DFT results

| compound | space group | case | functional | remark | result |
|---|---|---|---|---|---|
| Y2HfGeO7 | Cm | uniaxial strain ε = -0.8% along [010] | GGA-PBEsol | - | unit-cell edge length a 6.870 angstrom; lattice parameter b 9.185 angstrom; unit-cell parameter c 5.280 angstrom; ρ_calc 5.491 g/cm^3; avg. NN distance r_NN 1.907 angstrom; shortest center-to-vertex distance in the Ge coordination polyhedron 1.749 angstrom |
| Ni3SeO6 | R3 | - | GGA-PBEsol | not the ground state | unit-cell edge length a 4.972 angstrom; unit-cell parameter c 13.42 angstrom; ρ_calc 6.085 g/cm^3; avg. NN distance r_NN 1.909 angstrom; shortest center-to-vertex distance in the Se coordination polyhedron 1.846 angstrom; distance from selenium to the furthest atom in its first coordination sphere 1.931 angstrom |